Q: What does PET-OMat-S (machine-learned potential) give for Ni4 Si1 Y1 (Cmmm) (remark: without LO-TO splitting)?
A: The highest phonon wavenumber at q = 0 (without LO–TO splitting) is 381 cm^-1.

Q: What does rev-vdW-DF2 give for TiAgAu (I4mm) (remark: doubtful: it includes the strain energy of another functional's geometry)?
A: The formation energy per atom is -0.2 eV/atom.

Q: What does PBEsol give for inverse Heusler Fe2NiGa (remark: without LO-TO splitting)?
A: The highest phonon wavenumber at q = 0 (without LO–TO splitting) is 270 cm^-1.

Q: What does WC give for WC-type ZrTe (under uniaxial strain of +1.5% in the [11-20] direction)?
A: The computed electronic band gap is 0.0 eV.

Q: What does LDA give for Pd1 S1 Ta1 Te3 (P3m1) (remark: doubtful: it includes the strain energy of another functional's geometry)?
A: The formation energy per atom is -0.3 eV/atom.

Q: What does PBEsol give for Cl3 H1 Rb4 (Pm-3m)?
A: The conduction-band effective mass is 0.71 m_0.

Task: estimate the SevenNet-l3i5 (machine-learned potential) result for B2 Ca1 Pt3 (P6/mmm).
Answer: bulk modulus 176 GPa

Q: What does OFR2 give for As1 Si2 Ti6 (P-62m)?
A: The average volume per atom is 16 Å^3/atom.

Q: What does rVV10 give for Ag1 C1 N1 O1 (Cmcm) ((010) plane strained biaxially by +0.8%)?
A: The lowest optical phonon frequency at Γ (imaginary shown as negative) is 25.67 cm^-1.

Q: What does PBEsol give for Mg1 Mo1 Ru2 (P4/mmm)?
A: The formation energy per atom is 0.0 eV/atom.

Task: estimate the optPBE-vdW result for Nb2 O7 Sn2 (C2/m).
Answer: formation energy per atom -2.4 eV/atom

Q: What does r2SCAN give for O4 Si1 Sn1 (P21/c)?
A: The average volume per atom is 10 Å^3/atom.

Task: estimate the r2SCAN result for Ag1 Ga2 Pt2 Zn2 (R-3m).
Answer: average volume per atom 16 Å^3/atom

Q: What does LDA give for Ba1 Ge1 Si1 Zn2 (I4mm)?
A: The formation energy per atom is -0.4 eV/atom.

Task: estimate the PBEsol result for Al1 S2 Tl1 (I-4m2).
Answer: formation energy per atom -0.8 eV/atom

Q: What does PBEsol give for Hf2 In1 W1 (P4/mmm)?
A: The density of states N(E) averaged over approximately E_F ± 0.2 eV is 0.519 states/eV per atom, the ⟨v_F⟩ is 4.654 10⁵ m/s, the Voigt–Reuss–Hill shear modulus is 65.56 GPa, the E_VRH is 170.1 GPa, the single-crystal elastic constant C11 is 225.6 GPa and the single-crystal elastic constant C12 is 112.4 GPa.

Q: What does PBEsol give for Mg1 O2 Zn1 (R-3m)?
A: The average volume per atom is 10 Å^3/atom.

Task: estimate the r2SCAN50 result for Al5 In2 P3 Sb4 (R3m).
Answer: computed electronic band gap 2.7 eV

Q: What does PBEsol give for pyrite PtP2?
A: The computed electronic band gap is 1.2 eV.

Task: estimate the SevenNet-0 (machine-learned potential) result for CrAs2 (Pnnm) (remark: not the ground state; doubtful: it relaxed to a cell whose proportions differ from the given one's by over 8%).
Answer: formation energy per atom -0.2 eV/atom

Q: What does SevenNet-l3i5 (machine-learned potential) give for C1 N1 Zr3 (R-3)?
A: The single-crystal elastic constant C44 is 72.23 GPa, the Poisson's ratio (Hill) is 0.336, the longitudinal wave speed c_L in a polycrystal is 6.464 km s⁻¹, the transverse acoustic velocity v_T in polycrystalline form is 3.212 km s⁻¹ and the θ_D from elastic constants is 431.7 K.

Q: What does r2SCAN give for As9 Ba4 P3 (P1)?
A: The formation energy per atom is -0.8 eV/atom.

Q: What does LDA+SOC give for V1 Zn5 (Cmmm)?
A: The density of states N(E) averaged over approximately E_F ± 0.2 eV is 0.455 states/eV per atom.

Task: estimate the r2SCAN result for Ba1 Ca3 Ge8 (R32) (under uniaxial strain of -1.5% in the [0001] direction).
Answer: strain energy E_s 1.595 meV atom⁻¹ and uniaxial normal stress (compression negative) -1.366 GPa

Task: estimate the PBEsol result for Ba2 Br2 C1 N2 (C2/m).
Answer: θ_D from elastic constants 180.4 K

Q: What does r2SCAN+D3(BJ) give for Mg3Zn3GeO8 (C2/m)?
A: The lowest optical phonon frequency at Γ (imaginary shown as negative) is 95.78 cm^-1, the ⟨ε_∞⟩ is 3.561 and the isotropically averaged refractive index n(λ → ∞) is 1.887.

Task: estimate the BEEF-vdW result for F6 In1 La1 (Fm-3m).
Answer: conduction-band effective mass 0.83 m_0

Task: estimate the WC result for Al4 As2 P1 Sb1 (I-42m).
Answer: formation energy per atom -0.4 eV/atom

Q: What does r2SCAN give for FrBe2BO3F2 (R32) (-2% biaxial strain in the (0001) plane)?
A: The strain energy E_s is 8.267 meV atom⁻¹ and the average in-plane stress (tensile positive) is -4.779 GPa.

Q: What does r2SCAN+rVV10 give for Hf1 Re1 S2 Te2 (P3m1) (remark: without LO-TO splitting)?
A: The highest phonon wavenumber at q = 0 (without LO–TO splitting) is 360 cm^-1.

Q: What does rVV10 give for Hf1 Pt1 S5 Se1 Sn1 (P1)?
A: The formation energy per atom is -0.8 eV/atom.

Q: What does HSE06 give for Se8 Sn3 Zr1 (P-3m1) (remark: doubtful: it includes the strain energy of another functional's geometry)?
A: The formation energy per atom is -0.7 eV/atom.